Simulation summary

With HSE06 on r2SCAN geometries, we obtain for an In atom (neighbours O at 2.16, 2.17, 2.18, 2.19, 2.21 and 2.21 Å; nearest metal Ga at 2.96 Å; 3.85 Å from the defect) at interstitial H (charge 0; as H on metal; nearest metals Zn at 1.8 Å, Zn at 2.3 Å, In at 3.2 Å, Ga at 3.2 Å and In at 3.3 Å) in amorphous InGaZnO4 (remark: a learned potential made the glass; the structure isn't a minimum in HSE06; this form is never the stable one in HSE06) a s-orbital spin population in the atom's PAW sphere of -0.001 electrons, an atomic p spin population (PAW sphere) of -0.001 electrons and an atomic d spin population ρd within the PAW radius of 0.000 electrons.